First-principles data

amorphous HfO2 surface with an OH density of 6.7 nm⁻², reaction O-H* + Mo(NtBu)2(NMe2)2 → O-Mo(NtBu)(NHtBu)(NMe2)2* (Mo(NtBu)2(NMe2)2 = bis(tert-butylimido)bis(dimethylamido)molybdenum), 10 Pa gas pressure, 2.39 nm² cell / transition-state theory on ωB97M-V//r2SCAN+rVV10 (remark: r2SCAN+rVV10 missed its lab check on sticking probabilities; one patch of a glass that a learned potential made; the product can fall back, so it assumes a further step that takes 1 s; with estimated vibrations) / log10 of the net rate per site in s⁻¹, ignoring competing reactions (150 °C) 3.9 / log10 of the net rate per site in s⁻¹, ignoring competing reactions (250 °C) 0.7 / log10 of the net rate per site in s⁻¹, ignoring competing reactions (350 °C) -2.6 / log10 of the net rate per site in s⁻¹, ignoring competing reactions (450 °C) -5.0
methyl-functionalized amorphous SiO2 (model of SiOCH) with 2.8 Si-CH3/nm² and 1.4 OH/nm², reaction Si(NCO)4 → SiC4N4O4(CH3)* (in which the surface's Si-C bond parts, with what it took from the surface in brackets), 10 Pa gas pressure, 1.45 nm² cell / transition-state theory on optB88-vdW//r2SCAN+rVV10 (remark: r2SCAN+rVV10 missed its lab check on sticking probabilities; one patch of a glass that a learned potential made; the slab may have a lower form; with estimated vibrations) / log10 of the net rate per site in s⁻¹, ignoring competing reactions (150 °C) -23.7 / log10 of the net rate per site in s⁻¹, ignoring competing reactions (250 °C) -19.7 / log10 of the net rate per site in s⁻¹, ignoring competing reactions (350 °C) -17.0 / log10 of the net rate per site in s⁻¹, ignoring competing reactions (450 °C) -15.0